Calculations on the reaction [C4H8O]* + Ru(dmbd)(CO)3 → [C4H8O]Ru(dmbd)(CO)2* + CO (Ru(dmbd)(CO)3 = tricarbonyl(2,3-dimethylbutadiene)ruthenium) at a full inhibitor layer of butanal (bound by butanal → C4H8O*; 0.9 per nm²) on a-Si3N4 slab terminated by NH2 (4.3 nm⁻²) and NH (4.3 nm⁻²) (surface cell area 1.16 nm², p = 10 Pa) with transition-state theory on optB88-vdW//r²SCAN+rVV10 (remark: not checked against measurements; a spectator ligand has slipped on or left its metal; its edge-sharing tetrahedra may be unusually reactive; no saddle was found; one patch of a glass that a learned potential made; the products lie above the transition state; the slab has a lower form; with estimated vibrations) yield a log10 of the net rate per site in s⁻¹, ignoring competing reactions (150 °C) of -18.6, a log10 of the net rate per site in s⁻¹, ignoring competing reactions (250 °C) of -14.9 and a log10 of the net rate per site in s⁻¹, ignoring competing reactions (350 °C) of -12.4.
Calculations on a Ga atom (bonded to 4 O at 1.80 to 1.88 Å) in amorphous In-Ga-Zn oxide (In:Ga:Zn = 3:1:2) (defect-free, quenched sample 5) with r²SCAN with semicore states (remark: such values missed their lab check; a learned potential made the glass) yield a quadrupole coupling C_Q of ⁷¹Ga of 16.4 MHz.
With ωB97M-V//PBE0-D3(BJ), we obtain for gaseous Cr(CO)5(PF3) a ground-state spin multiplicity of 1.
Calculations on an N atom (in H7NSi3; bonded to 3 Si, and to W of the surface) of reacted trisilylamine (split into H8NSi3 (on W) and H (on W)) on clean W(110) surface (0.88 nm⁻² coverage) with r²SCAN ΔSCF on r²SCAN+rVV10 geometries (remark: its lab check passed, but had no case like this; other products may be lower) yield a core-level N 1s binding energy (from the Fermi level, calibrated to one measured line) of 397.37 eV.
Calculations on the reaction 1/2 O2(g) → O(surface) on initially bare Rh(100), after adsorbing 7.0 O per nm² (1.15 nm² cell) with rev-vdW-DF2//r²SCAN+rVV10 (remark: r2SCAN+rVV10 missed its lab check) yield a mean reaction energy (from zero up to this coverage) of -2.06 eV and a mean reaction energy (from 3.5 per nm² up to this coverage) of -1.91 eV.
With ωB97M-V without VV10//ωB97X-D3(BJ), we obtain for gaseous CoOI (name: iodooxocobalt) (remark: not checked against measurements) a mean static electronic polarizability of 10.6 Å³.
Calculations on an O atom (bonded to 1 Ga and 2 Zn at 1.76 to 1.97 Å) in low-density a-InGaZnO4 model with ρ = 5.53 g·cm⁻³ (quenched structure 7, no defects) with HSE06 on r²SCAN geometries (remark: such values missed their lab check; a learned potential made the glass; the sign means little, as η is near 1) yield a quadrupole coupling C_Q of ¹⁷O of 5.26 MHz.
Calculations on the reaction O-H* + ZnMe2 → O-ZnMe* + CH4 (first ligand exchange) on hydroxylated bixbyite In2O3(111), with 3.4 bridging OH per nm² (1.78 nm² cell) with rev-vdW-DF2//r²SCAN+rVV10 (remark: not checked against measurements) yield an adsorption energy before reaction (negative if bound) of -0.71 eV, a reaction energy (from the separated reactants to the separated products) of -0.63 eV, a reaction energy (from the separated reactants to the separated products, at the best site found) of -1.26 eV, a reaction energy (from the separated reactants to the adsorbed products, before desorption) of -0.82 eV and a desorption energy of the gaseous product of 0.19 eV.
With transition-state theory on HSE06-D3(BJ)//r²SCAN+rVV10, we obtain for the reaction O-H* + AlMe2(OiPr) → O-AlMe2* + iPrOH (AlMe2(OiPr) = isopropoxodimethylaluminium) at a full inhibitor layer of acetylacetone (enol) (bound by Hacac + OH* → C5H7O2* + H2O; 3.6 per nm²), less one molecule per cell, on amorphous Al2O3 with 7.2 OH/nm² (surface cell area 1.11 nm², p = 10 Pa) (remark: not checked against measurements; from a constrained structure, not a true saddle; one patch of a glass that a learned potential made; the slab has a lower form; with estimated vibrations) a Arrhenius activation energy of the reaction from the adsorbed state (250 °C) of 0.55 eV, a log10 of the rate constant of the reaction from the adsorbed state in s⁻¹ (250 °C) of 8.6 and a log10 of the reaction probability per collision (250 °C) of -0.7.
With B2GP-PLYP-D3(BJ)//ωB97X-D3(BJ), we obtain for the gas-phase dissociative electron attachment e⁻ + Ir(iPr-amd)(CO) → Ir(CO)⁻ + iPr-amd (iPr-amd: N,N'-diisopropylacetamidinato) (remark: not checked against measurements) a thermochemical threshold energy at 0 K of 2.48 eV.
Calculations on the etch step (*Si)2SiF2 + H(g) → (*Si)SiHF2 + *Si• (H• breaking the Si-Si back bond; once the site has reacted with 1 F2) on F-terminated Si(111) with one F per top-layer Si atom (in-plane supercell area: 1.15 nm2) with RPBE//r²SCAN+rVV10 (remark: not checked against measurements; an adsorbed atom starts beneath the surface) yield a reaction energy (from the separated reactants to the product) of -1.47 eV.
Calculations on the water-solvated dianion HPO4²⁻ (singlet, protonated at phosphoryl O; ligand, in any protonation state: phosphate) with B3LYP-D4/C-PCM with 12 explicit outer waters yield a mean number of hydrogen bonds donated to the outer waters of 1 and a mean number of hydrogen bonds accepted from the outer waters of 9.3.
Calculations on the displacement of 3 H2O from aqueous [Bi(H2O)8]³⁺ by one HO2⁻ anion to form [Bi(H2O2)(OH)(H2O)4]²⁺ (ligand, in any protonation state: peroxide) with ωB97M-V/C-PCM//B3LYP-D4 with no outer waters (remark: the same calculation in ωB97M-V/SMD missed its lab check) yield a log10 of the binding constant at 25 °C of 23.7.
With r²SCAN+rVV10, we obtain for bis(cyclopentadienyl)cobalt adsorbed on a full inhibitor layer of bis(dimethylamino)dimethylsilane (bound by SiMe2(NMe2)2 + H* → SiC4H12N* + C2H7N; 2.1 per nm²) on amorphous SiO2 with 4.1 OH per nm² (1.45 nm² cell) (remark: not checked against measurements; one patch of a glass that a learned potential made; the slab has a lower form) a molecular adsorption energy (negative if bound) of -0.72 eV.
With r²SCAN + T-matrix and Boltzmann transport, we obtain for a substitutional Li impurity at the Ga site in monoclinic gallia (tetrahedrally coordinated Ga site, charge state -2, free-carrier scattering neglected, defect concentration 1 × 10²⁰ cm⁻³) (remark: this method missed its lab check on dopants that give free carriers; the change in the bonds probably reaches beyond the atoms calculated) a mean phonon-defect scattering rate from the mass change alone (1.5 THz) of 0.29 ns⁻¹, a mean phonon-defect scattering rate from the mass change alone (2 THz) of 1.0 ns⁻¹, a mean phonon-defect scattering rate from the mass change alone (3 THz) of 4.3 ns⁻¹, a mean phonon-defect scattering rate from the mass change alone (4 THz) of 17 ns⁻¹ and a mean phonon-defect scattering rate from the mass change alone (6 THz) of 46 ns⁻¹.
With RPBE on rescaled r²SCAN geometries, we obtain for a freestanding 0.66 nm thick membrane with (111) surface orientation, made of zirconium mononitride (ZrN) (Fm-3m) (5 atomic planes thick, zirconium outermost on each side) (remark: not checked against measurements) an excess energy over the bulk crystal (0 K, surplus atoms referred to Zr metal) of 0.394 eV/atom and an excess energy per nominal surface area (0 K, surplus atoms referred to Zr metal) of 1.71 J/m².